HSE06 (partly with r2SCAN force constants) + T-matrix and Boltzmann transport run on 4H-SiC, Nb_C center, 4H polytype, C k site, charge state +1, Nb relaxed off-site, free-carrier scattering neglected, directionally averaged (remark: the same calculation in r2SCAN missed its lab check on dopants that give free carriers; the defect's scattering is probably a little low; from a small supercell, whose images affect the defect strongly) finished: lattice contribution to the thermal conductivity at room temperature with 1 × 10¹⁷ defects per cm³ = 467 W m⁻¹ K⁻¹, lattice thermal conductivity at room temperature for a defect concentration of 1 × 10¹⁸ cm⁻³ = 433 W m⁻¹ K⁻¹, lattice heat conductivity for 1 × 10¹⁹ defects per cubic centimeter at room temperature = 303 W m⁻¹ K⁻¹, lattice thermal conductivity at room temperature for a defect concentration of 1 × 10²⁰ cm⁻³ = 140 W m⁻¹ K⁻¹
r2SCAN + T-matrix and Boltzmann transport run on β-Ga2O3 (C2/m), Zr_Ga center, octahedral Ga site, +1 charge state, free-carrier scattering neglected, defect concentration 1×10²⁰ cm⁻³, directionally averaged (remark: this method missed its lab check on dopants that give free carriers) finished: κ_L (300 K, defect mass perturbation only) = 18.5 W m⁻¹ K⁻¹